Simulation summary

Within rev-vdW-DF2, TaMo2SeS5 (Cm) is found to have a volume of 19 Å³ per atom. Within r2SCAN meta-GGA, CdBe3Te4 (I-42m) is found to have a volume of 25 Å³ per atom. tetragonal ordered CaIn0.5Ga0.5P (P4mm) was studied in DFT (PBEsol), where its volume equals 24 Å³ per atom. tetragonal BaLiCuAs2 (P4/nmm) was studied in HSE06 hybrid DFT, where its volume equals 21 Å³ per atom. Within HSE06 hybrid DFT, La4BiAs2Te (P2/m) is found to have a volume of 32 Å³ per atom. orthorhombic TiCo2Ga3 (Cmcm) was studied in MACE-MPA-0 (machine-learned potential), where its volume equals 14 Å³ per atom. monoclinic ordered CaPtSi0.5Ge0.5 (P21) was studied in BEEF-vdW, where its volume equals 23 Å³ per atom. Within DFT (PBEsol), orthorhombic ordered In0.2Ga0.6Al0.2P (Imm2) is found to have a volume of 21 Å³ per atom.